1. InTe, 2D sheet: PBE+D3(BJ) calculated band gap Eg 1.64 eV
2. ZnMgSi2N4 (space group P3m1, #156), m/n superlattice, m = 1, n = 1: GW (G₀W₀@PBE) calculated band gap Eg 2.05 eV
3. MoWSeSTe2 (space group P3m1, #156), m/n superlattice, m = 1, n = 1: GW (G₀W₀@PBE) (remark: doubtful) calculated band gap Eg 0.80 eV
4. Ir3LuB2 (space group P6/mmm, #191): SCAN calculated band gap Eg 0.00 eV